Simulation summary

* the reaction SiO* → O* + Si* on Mo(110) precovered with 10.7 O per nm², 1.12 nm² cell: harmonic transition-state theory on RPBE//rev-vdW-DF2 (remark: the layer has a lower arrangement that the search missed; the saddle has no imaginary mode on a rigid slab; the layer rearranges into a higher form than its reference, and a lower one may exist) log10(k$_1$/s⁻¹), forward step, T = 200 °C 4.0, log10(k$_1$/s⁻¹), forward step, T = 300 °C 5.5, log10(k$_1$/s⁻¹), forward step, T = 400 °C 6.6, log₁₀(k_−1/s⁻¹), reverse step, per site with θ = 1 for each reacting adsorbate, T = 300 °C 2.6
* the reaction CCHCHCHC* → CHCHCHC* + C* on Si-terminated C49-TiSi2(021) (axes a < c < b): harmonic transition-state theory on optB88-vdW//rev-vdW-DF2 (remark: the same calculation in rev-vdW-DF2 missed its lab check on barriers) log10(k$_1$/s⁻¹), forward step, T = 200 °C 3.0, log10(k$_1$/s⁻¹), forward step, T = 300 °C 4.7, log10(k$_1$/s⁻¹), forward step, T = 400 °C 6.0, log₁₀(k_−1/s⁻¹), reverse step, per site with θ = 1 for each reacting adsorbate, T = 300 °C 2.6
* Al–H bond cleavage in AlH(N(CH$_3$)$_2$)* to form Al(N(CH$_3$)$_2$)* and H* on W(110): harmonic transition-state theory on rev-vdW-DF2 (remark: this method missed its lab check on barriers) log10(k$_1$/s⁻¹), forward step, T = 200 °C 12.4, log10(k$_1$/s⁻¹), forward step, T = 300 °C 12.6, log10(k$_1$/s⁻¹), forward step, T = 400 °C 12.7, log₁₀(k_−1/s⁻¹), reverse step, per site with θ = 1 for each reacting adsorbate, T = 300 °C 10.3
* cyclo[C(CH$_3$)(SiI$_2$)CHCHCHCH]* → cyclo[C(CH$_3$)(SiI)CHCHCHCH]* + I* on Si-terminated PtSi(011) (b < a < c): harmonic transition-state theory on r²SCAN+rVV10//rev-vdW-DF2 (remark: the same calculation in rev-vdW-DF2 missed its lab check on barriers; the saddle has no imaginary mode on a rigid slab) log10(k$_1$/s⁻¹), forward step, T = 200 °C 6.8, log10(k$_1$/s⁻¹), forward step, T = 300 °C 7.8, log10(k$_1$/s⁻¹), forward step, T = 400 °C 8.6, log₁₀(k_−1/s⁻¹), reverse step, per site with θ = 1 for each reacting adsorbate, T = 300 °C 5.4
* AlBrCl$_2$(ads) → AlBrCl(ads) + Cl(ads) on Al-terminated Al$_3$Ti(110): harmonic transition-state theory on optB88-vdW//rev-vdW-DF2 (remark: the same calculation in rev-vdW-DF2 missed its lab check on barriers) log10(k$_1$/s⁻¹), forward step, T = 200 °C 10.3, log10(k$_1$/s⁻¹), forward step, T = 300 °C 10.8, log10(k$_1$/s⁻¹), forward step, T = 400 °C 11.1, log₁₀(k_−1/s⁻¹), reverse step, per site with θ = 1 for each reacting adsorbate, T = 300 °C 11.9, log₁₀ of the surface reaction probability per collision from the gas phase at 300 °C 0.0
* *Mo(NH)F$_3$ → *MoF$_3$ + *NH on β-Mo$_2$N(001) (Mo/N-terminated): harmonic transition-state theory on r²SCAN+rVV10//rev-vdW-DF2 (remark: the same calculation in rev-vdW-DF2 missed its lab check on barriers) log10(k$_1$/s⁻¹), forward step, T = 200 °C -5.0, log10(k$_1$/s⁻¹), forward step, T = 300 °C -1.9, log10(k$_1$/s⁻¹), forward step, T = 400 °C 0.3, log₁₀(k_−1/s⁻¹), reverse step, per site with θ = 1 for each reacting adsorbate, T = 300 °C 3.6
* SiClF$_2$(ads) → SiClF(ads) + F(ads) on Si-terminated NbSi$_2$(10-12): harmonic transition-state theory on optB88-vdW//rev-vdW-DF2 (remark: the same calculation in rev-vdW-DF2 missed its lab check on barriers) log10(k$_1$/s⁻¹), forward step, T = 200 °C 9.8, log10(k$_1$/s⁻¹), forward step, T = 300 °C 10.3, log10(k$_1$/s⁻¹), forward step, T = 400 °C 10.7, log₁₀(k_−1/s⁻¹), reverse step, per site with θ = 1 for each reacting adsorbate, T = 300 °C 12.2
* reaction MoCl* + H* → Mo* + HCl* on Si-terminated hexagonal MoSi2(10-11): harmonic transition-state theory on RPBE//rev-vdW-DF2 (remark: the saddle is mainly another motion than the bond's breaking) log10 k$_{fwd}$ (s⁻¹ per site, unit coverages) at 200 °C -9.6, log10 k$_{fwd}$ (s⁻¹ per site, unit coverages) at 300 °C -5.3, log10 k$_{fwd}$ (s⁻¹ per site, unit coverages) at 400 °C -2.4, log₁₀(k_−1/s⁻¹), reverse step, per site with θ = 1 for each reacting adsorbate, T = 300 °C 12.2
* surface reaction CHCHCHCHCHO(ads) + O(ads) → CHCHCCHCHO(ads) + OH(ads) on Ru(0001): harmonic transition-state theory on RPBE//rev-vdW-DF2 log10 k$_{fwd}$ (s⁻¹ per site, unit coverages) at 200 °C -1.4, log10 k$_{fwd}$ (s⁻¹ per site, unit coverages) at 300 °C 1.2, log10 k$_{fwd}$ (s⁻¹ per site, unit coverages) at 400 °C 3.0, log₁₀(k_−1/s⁻¹), reverse step, per site with θ = 1 for each reacting adsorbate, T = 300 °C 3.9
* decomposition of adsorbed CHNH to adsorbed CH and adsorbed NH on the Co(0001) surface: harmonic transition-state theory on r²SCAN+rVV10//rev-vdW-DF2 (remark: the same calculation in rev-vdW-DF2 missed its lab check on barriers; the saddle has no imaginary mode on a rigid slab) log10(k$_1$/s⁻¹), forward step, T = 200 °C 2.4, log10(k$_1$/s⁻¹), forward step, T = 300 °C 4.3, log10(k$_1$/s⁻¹), forward step, T = 400 °C 5.6, log₁₀(k_−1/s⁻¹), reverse step, per site with θ = 1 for each reacting adsorbate, T = 300 °C 4.2
* the reaction Al(CH3CH(CH2)CH3)(Cp)* → Al(Cp)* + CH3CH(CH2)CH3* on Al-terminated γ-TiAl(110): harmonic transition-state theory on r²SCAN+rVV10//rev-vdW-DF2 (remark: the same calculation in rev-vdW-DF2 missed its lab check on barriers; no saddle, as the path falls straight to the products; the slab's lower magnetic state isn't used) log10(k$_1$/s⁻¹), forward step, T = 200 °C 12.0, log10(k$_1$/s⁻¹), forward step, T = 300 °C 12.1, log10(k$_1$/s⁻¹), forward step, T = 400 °C 12.2, log₁₀(k_−1/s⁻¹), reverse step, per site with θ = 1 for each reacting adsorbate, T = 300 °C 10.8
* reaction hfac* + O* → CF3C(O)CC(CF3)O* + OH* on Rh(211), hfac: hexafluoroacetylacetonate: harmonic transition-state theory on optB88-vdW//rev-vdW-DF2 (remark: the same calculation in rev-vdW-DF2 missed its lab check on barriers; the barrier may be too low, as DFT didn't follow the whole path) log10 k$_{fwd}$ (s⁻¹ per site, unit coverages) at 200 °C 0.4, log10 k$_{fwd}$ (s⁻¹ per site, unit coverages) at 300 °C 2.7, log10 k$_{fwd}$ (s⁻¹ per site, unit coverages) at 400 °C 4.3, log₁₀(k_−1/s⁻¹), reverse step, per site with θ = 1 for each reacting adsorbate, T = 300 °C 4.8
* *AlH$_3$Cl → *AlH$_3$ + *Cl over Cu(111): harmonic transition-state theory on optB88-vdW//rev-vdW-DF2 (remark: the same calculation in rev-vdW-DF2 missed its lab check on barriers) log10(k$_1$/s⁻¹), forward step, T = 200 °C 6.9, log10(k$_1$/s⁻¹), forward step, T = 300 °C 8.0, log10(k$_1$/s⁻¹), forward step, T = 400 °C 8.7, log₁₀(k_−1/s⁻¹), reverse step, per site with θ = 1 for each reacting adsorbate, T = 300 °C 11.7
* the reaction NiCp(NO)* → Ni(Cp)* + NO* on Si-terminated NiSi2(111): harmonic transition-state theory on optB88-vdW//rev-vdW-DF2 (remark: the same calculation in rev-vdW-DF2 missed its lab check on barriers) log10(k$_1$/s⁻¹), forward step, T = 200 °C 7.6, log10(k$_1$/s⁻¹), forward step, T = 300 °C 8.6, log10(k$_1$/s⁻¹), forward step, T = 400 °C 9.3, log₁₀ of the surface reaction probability per collision from the gas phase at 300 °C 0.0
* surface reaction cyclo[CH$_2$CH$_2$CH$_2$CH$_2$CH$_2$CH$_2$CH$_2$CH](ads) → cyclo[CH$_2$CH$_2$CH$_2$CH$_2$CH$_2$CH$_2$CHCH](ads) + H(ads) on Ir(111): harmonic transition-state theory on optB88-vdW//rev-vdW-DF2 (remark: the same calculation in rev-vdW-DF2 missed its lab check on barriers) log10(k$_1$/s⁻¹), forward step, T = 200 °C 8.8, log10(k$_1$/s⁻¹), forward step, T = 300 °C 9.6, log10(k$_1$/s⁻¹), forward step, T = 400 °C 10.2, log₁₀(k_−1/s⁻¹), reverse step, per site with θ = 1 for each reacting adsorbate, T = 300 °C 5.5
* CH$_3$N* → CH$_3$* + N* on the Si-terminated tetragonal WSi$_2$(112) surface: harmonic transition-state theory on RPBE//rev-vdW-DF2 log10(k$_1$/s⁻¹), forward step, T = 200 °C -4.9, log10(k$_1$/s⁻¹), forward step, T = 300 °C -1.6, log10(k$_1$/s⁻¹), forward step, T = 400 °C 0.8, log₁₀(k_−1/s⁻¹), reverse step, per site with θ = 1 for each reacting adsorbate, T = 300 °C -11.4